Simulation summary

## amorphous indium gallium zinc oxide with an atomic ratio of In:Ga:Zn = 1:3:6, Zn atom (neighbours O at 1.95, 1.96, 1.96 and 2.13 Å; nearest metal Ga at 2.88 Å; 3.63 Å from the defect) at an O vacancy (charge +1; the missing O was bonded to 1 In, 2 Ga and 1 Zn; nearest metals Ga at 1.7 Å, Zn at 1.9 Å, In at 2.5 Å, Ga at 2.7 Å and Ga at 3.0 Å)
HSE06 on r2SCAN geometries results
remark: a learned potential made the glass; it may ionize in a larger cell; this form is never the stable one in HSE06
s contribution to the local spin moment in the PAW sphere: 0.007 electrons
atomic p spin population (PAW sphere): 0.003 electrons
n_d↑ − n_d↓ in the atom's PAW sphere: 0.000 electrons

## InGaZnO4 (amorphous, quench rate = 270 K/ps), Ga atom (neighbours O at 1.83, 1.83 and 1.88 Å; nearest metal Zn at 2.83 Å; 1.61 Å from the defect) with the most spin in its sphere at an O vacancy (charge +1; the missing O was bonded to 1 In, 1 Ga and 2 Zn; nearest metals Ga at 1.6 Å, Zn at 2.1 Å, In at 2.3 Å, Zn at 2.7 Å and Ga at 3.4 Å)
HSE06 on r2SCAN geometries results
remark: a learned potential made the glass; the structure isn't a minimum in HSE06; this form is never the stable one in HSE06
s contribution to the local spin moment in the PAW sphere: 0.093 electrons
atomic p spin population (PAW sphere): 0.108 electrons
n_d↑ − n_d↓ in the atom's PAW sphere: 0.007 electrons

## amorphous indium gallium zinc oxide with an atomic ratio of In:Ga:Zn = 2:1:1, In atom (neighbours O at 2.08, 2.12, 2.12, 2.18 and 2.26 Å; nearest metal In at 3.17 Å; 6.64 Å from the defect) at an O vacancy holding one H (charge 0; as H on metal; the missing O was bonded to 3 In and 1 Ga; nearest metals In at 1.8 Å, In at 2.4 Å, Ga at 2.5 Å, In at 3.5 Å and In at 3.6 Å)
DFT-r2SCAN results
remark: a learned potential made the glass; this form is never the stable one in HSE06
s contribution to the local spin moment in the PAW sphere: 0.004 electrons
atomic p spin population (PAW sphere): 0.002 electrons
n_d↑ − n_d↓ in the atom's PAW sphere: 0.001 electrons

## amorphous indium gallium zinc oxide with an atomic ratio of In:Ga:Zn = 4:1:1, Ga atom (neighbours O at 1.89, 1.91, 1.93 and 2.05 Å; nearest metal Ga at 2.86 Å; 1.9 Å from the defect) with the most spin in its sphere at an O vacancy holding one H (charge 0; as H on metal; the missing O was bonded to 3 In and 1 Zn; nearest metals In at 1.9 Å, Ga at 1.9 Å, In at 2.5 Å, In at 3.0 Å and Zn at 3.0 Å)
LAK on r2SCAN geometries results
remark: a learned potential made the glass; the structure isn't a minimum in HSE06; it may ionize in a larger cell; this form is never the stable one in HSE06
s contribution to the local spin moment in the PAW sphere: 0.061 electrons
atomic p spin population (PAW sphere): 0.080 electrons
n_d↑ − n_d↓ in the atom's PAW sphere: 0.010 electrons

## amorphous Ga-Zn oxide (Ga:Zn = 1:5), Zn atom (neighbours O at 1.88, 1.95, 1.97 and 2.08 Å; nearest metal Zn at 2.70 Å; 4.21 Å from the defect) at interstitial H (charge 0; as H on metal; nearest metals Zn at 1.8 Å, Zn at 1.8 Å, Zn at 2.6 Å, Zn at 2.7 Å and Zn at 3.1 Å)
DFT-r2SCAN results
remark: a learned potential made the glass; the structure isn't a minimum in HSE06; this form is never the stable one in HSE06
s contribution to the local spin moment in the PAW sphere: -0.002 electrons
atomic p spin population (PAW sphere): 0.001 electrons
n_d↑ − n_d↓ in the atom's PAW sphere: 0.009 electrons

## amorphous indium gallium zinc oxide with an atomic ratio of In:Ga:Zn = 1:1:4, H atom (neighbours Zn at 1.78 Å (which has 4 O), Zn at 1.79 Å (3 O); nearest O at 2.38 and 2.42 Å) with the most spin in its sphere at interstitial H (charge 0; as H on metal; nearest metals Zn at 1.8 Å, Zn at 1.8 Å, Ga at 3.1 Å, In at 3.1 Å and Zn at 3.2 Å)
DFT-r2SCAN results
remark: a learned potential made the glass; the structure isn't a minimum in HSE06; this form is never the stable one in HSE06
s contribution to the local spin moment in the PAW sphere: 0.177 electrons

## amorphous indium gallium zinc oxide with an atomic ratio of In:Ga:Zn = 1:2:1, Ga atom (neighbours O at 1.80, 1.81 and 1.83 Å; nearest metal In at 2.79 Å; 1.89 Å from the defect) with the most spin in its sphere at an O vacancy (charge +1; the missing O was bonded to 1 In, 1 Ga and 1 Zn; nearest metals Ga at 1.9 Å, In at 2.1 Å, Zn at 2.1 Å, Zn at 3.4 Å and Ga at 3.5 Å)
LAK on r2SCAN geometries results
remark: a learned potential made the glass; this form is never the stable one in HSE06
s contribution to the local spin moment in the PAW sphere: 0.045 electrons
atomic p spin population (PAW sphere): 0.065 electrons
n_d↑ − n_d↓ in the atom's PAW sphere: 0.012 electrons

## amorphous indium gallium zinc oxide with an atomic ratio of In:Ga:Zn = 1:3:2, O atom (neighbours Ga at 1.86 Å (which has 3 O), Ga at 1.90 Å (4 O), In at 2.10 Å (5 O); 2.29 Å from the defect) at an O vacancy (charge +1; the missing O was bonded to 1 In, 1 Ga and 1 Zn; nearest metals Ga at 1.7 Å, Zn at 2.0 Å, In at 2.5 Å, Ga at 3.1 Å and In at 3.4 Å)
LAK on r2SCAN geometries results
remark: a learned potential made the glass; this form is never the stable one in HSE06
s contribution to the local spin moment in the PAW sphere: 0.007 electrons
atomic p spin population (PAW sphere): 0.047 electrons